Calculated properties

gallium on the hafnium site near the interface of a-HfO2 on a-InGa3Zn2O8, 1.9 Å from interface 1 in a-HfO2, coordinated by 6 O
functional: TASK
remark: one site in one model; involves a charge at which the stack's own anions bond to each other; not converged with the cell's size; the same calculation in HSE06 missed its lab check
Fermi level above the amorphous InGa3Zn2O8 VBM at which charge states +1 and -1 have equal formation energy: 0.80 eV

an O vacancy with added N near the interface of amorphous Al2O3 on amorphous InGa3Zn2O8, 0.7 Å into the amorphous Al2O3 from interface 1
functional: HISS
remark: one site in one model; includes a wider rearrangement of the stack; an unsure charge correction; the same calculation in HSE06 missed its lab check
Fermi level above the amorphous InGa3Zn2O8 VBM at which charge states +4 and +1 have equal formation energy: 2.01 eV